Calculated properties

Within PET-OMat-S+D3(BJ) (machine-learned potential), SnPt₂S₂Se₄ [C2, monoclinic] (remark: doubtful: it relaxed to a cell whose proportions differ from the given one's by over 8%) is found to have a formation energy of -0.41 eV/atom.

SnHg2ZnTe4 [R3m] was studied in LDA, where its formation energy equals -0.11 eV/atom.

Within HSE06, Li₂GeF₆ [P3̄1m, trigonal] is found to have a formation energy of -2.84 eV/atom.

Within TPSS, Al₆BAs₇ [R3m, rhombohedral] (remark: doubtful: it includes the strain energy of another functional's geometry) is found to have a formation energy of -0.32 eV/atom.

LaCuBi2 [P4/nmm] was studied in r2SCAN, where its formation energy equals -0.63 eV/atom.

LaScCo4Ni2C2 [I4/mmm] was studied in r2SCAN, where its formation energy equals -0.01 eV/atom.

NaLaHfSnO₆ [R3, rhombohedral] was studied in SCAN+rVV10, where its formation energy equals -3.06 eV/atom.

Within PET-MAD-S 1.6 (machine-learned potential), AgLa2Zn3Al4 [P-4m2] is found to have a formation energy of -0.46 eV/atom.

the copper vanadium oxide CuV₂O₆ [P1̄, triclinic] was studied in HSE06, where its formation energy equals -2.04 eV/atom.

Within r2SCAN+D4, MgCd3Hg2Te6 [P3m1] (remark: doubtful: it includes the strain energy of another functional's geometry) is found to have a formation energy of -0.50 eV/atom.

Within PET-OMAD-S (machine-learned potential), In₃Ga₃SbAs₅ [Pmm2, orthorhombic] is found to have a formation energy of -0.20 eV/atom.

Within HSE06, AlB₂PAs₂ [Imm2, orthorhombic] is found to have a formation energy of -0.23 eV/atom.

Within r2SCAN+SOC, the calcium tungsten sulfide CaWS₄ [I4₁/a, tetragonal] is found to have a formation energy of -1.08 eV/atom.

SnGe2SiS8 [P-4] was studied in HSE06, where its formation energy equals -0.46 eV/atom.

B2 WMo was studied in RPA@r2SCAN, where its formation energy equals -0.01 eV/atom.

Ag₅Cu intermetallic [P4/mmm, tetragonal] was studied in TM, where its formation energy equals 0.04 eV/atom.